We ran rev-vdW-DF2 on cyclo[CH(SiCl2)CHCHCHCH]* → cyclo[CH(SiCl)CHCHCHCH]* + Cl* on Co/Si-terminated CoSi(100) (remark: not checked against measurements) and found that its Δ_rE for separately adsorbed species is -0.05 eV.

When the reaction H* + H* → H2(g) (recombinative desorption) at neighbouring atoms of two dimers in one row (Si-H and Si-H) on H-terminated Si(001)-(2×1) under −3.0% biaxial strain (2.22 nm² supercell) is calculated with rev-vdW-DF2//r2SCAN+rVV10 (remark: not checked against measurements), the ΔE_rxn (separated products) is 2.28 eV, the surface reaction energy excluding product desorption is 2.20 eV and the E_des of the gaseous product is 0.08 eV.

We ran rev-vdW-DF2 on Ir(c-C(CHCH3)CHCHCHCH)(CO)2* → Ir(CO)2* + c-C(CHCH3)CHCHCHCH* on Ir(111) (remark: this method puts whole depositions too far uphill) and found that its Δ_rE for separately adsorbed species is -0.12 eV.

We ran RPBE//r2SCAN+rVV10 on the reaction Hf(NMe2)4 → Hf(NMe2)3* + NMe2* (dissociative adsorption) on tungsten (110) surface with half a monolayer of oxygen adsorbed in three-fold hollows in a (2×1) pattern (1.13 nm² supercell) (remark: not checked against measurements) and found that its reaction energy relative to the separated reactants is 0.95 eV and its reaction energy relative to the separated reactants, product at the best site found is 0.25 eV.

When the etch step (*Ge)GeCl3 → *GeCl + GeCl2(g) (GeCl2 leaving; once the site has reacted with 2 HCl) on Cl-terminated Ge(111) with one Cl per top-layer Ge atom (1.25 nm² supercell) is calculated with rev-vdW-DF2//r2SCAN+rVV10 (remark: not checked against measurements; includes the strain of a crowded layer), the reaction energy excluding product desorption is -0.56 eV.

We ran RPBE//r2SCAN+rVV10 on the reaction O-H* + O-MoOCl3* → (O)2MoOCl2* + HCl (later ligand exchange; following O-H* + MoOCl4 → O-MoOCl3* + HCl; the grafted Mo is bonded to one O and one OH of the surface) on amorphous SiO2 with 4.1 OH per nm² (1.45 nm² cell) (remark: not checked against measurements; one patch of a glass that a learned potential made) and found that its ΔE_rxn (separated products) is 0.19 eV, its surface reaction energy excluding product desorption is 0.35 eV and its E_des of the gaseous product is -0.17 eV.

When the reaction Ti(NMe2)4 → Ti(NMe2)3* + NMe2* (Ti(NMe2)4 = tetrakis(dimethylamido)titanium) at a full inhibitor layer of acetylacetone (enol) (bound by Hacac → C5H7O2* + ½ H2; 2.5 per nm²), less one molecule per cell, on bare Ru(0001) surface (surface cell area 1.57 nm²) is calculated with rev-vdW-DF2//r2SCAN+rVV10 (remark: not checked against measurements; a product has no bond to the surface, and might desorb; the inhibitors move aside, over an unknown barrier), the energy change of reaction from isolated reactants to adsorbed products is 0.62 eV.

We ran optB88-vdW//rev-vdW-DF2 on splitting of chemisorbed SiCl3F into adsorbed SiCl3 and a fluorine adatom on Si-terminated C54-type TiSi2(111) (remark: not checked against measurements) and found that its Δ_rE for separately adsorbed species is -0.32 eV.

We ran optB88-vdW//rev-vdW-DF2 on HCOOH(ads) → HCOO(ads) + H(ads) on Mo(110) at an O precoverage of 6.2 nm⁻² (supercell area of 1.12 nm²) (remark: not checked against measurements; the layer rearranges into a higher form than its reference, and a lower one may exist) and found that its Δ_rE for separately adsorbed species is -1.15 eV.

When the surface reaction SiH3CH3* → SiH2CH3* + H* on the Ni-terminated δ-Ni2Si(100) surface (axes b < a < c) is calculated with rev-vdW-DF2 (remark: not checked against measurements), the Δ_rE for separately adsorbed species is -0.46 eV.

When cyclo[C(O)CCHCHCHCHCHCH]* + O* → cyclo[C(O)CCCHCHCHCHCH]* + OH* on Cu(111) is calculated with rev-vdW-DF2 (remark: not checked against measurements), the Δ_rE for separately adsorbed species is 0.10 eV.

We ran RPBE//rev-vdW-DF2 on the reaction hfac* + CH3CH2OH* → Hhfac* + CH3CH2O* on Rh(111) (Hhfac: hexafluoroacetylacetone (enol), hfac: hexafluoroacetylacetonate) (remark: not checked against measurements) and found that its Δ_rE for separately adsorbed species is -0.01 eV.

When the reaction O-H* + Ru(EtCp)2 → O-Ru(EtCp)* + EtCpH (Ru(EtCp)2 = bis(ethylcyclopentadienyl)ruthenium) at a full inhibitor layer of butylphosphonic acid (bound by BuPO3H2 + OH* → PC4H10O3* + H2O; 3.3 per nm²), less one molecule per cell, on amorphous HfO2 with 6.7 OH per nm² (1.19 nm² cell) is calculated with ωB97M-V//r2SCAN+rVV10 (remark: not checked against measurements; one patch of a glass that a learned potential made), the energy change of reaction from isolated reactants to adsorbed products is 0.69 eV and the reaction energy to the fully separated products, referenced to the separated reactants is 1.23 eV.

We ran RPBE//rev-vdW-DF2 on the elementary step SiClF* + * → SiF* + Cl* on TaSi2(10-12) with Si termination (remark: not checked against measurements) and found that its Δ_rE for separately adsorbed species is -0.40 eV.

When the reaction MoCl5 → MoCl4* + Cl* at a full inhibitor layer of ethanol (bound by EtOH + OH* → C2H5O* + H2O; 4.1 per nm²), less one molecule per cell, on amorphous TiO2 with 4.1×10¹⁴ OH/cm² (surface cell area 1.46 nm²) is calculated with rev-vdW-DF2//r2SCAN+rVV10 (remark: not checked against measurements; one patch of a glass that a learned potential made), the energy change of reaction from isolated reactants to adsorbed products is -1.77 eV.

When the reaction CH3CCH2* → CH2CCH2* + H* on Si-terminated tetragonal WSi2(112) is calculated with r2SCAN+rVV10//rev-vdW-DF2 (remark: not checked against measurements), the Δ_rE for separately adsorbed species is -0.07 eV.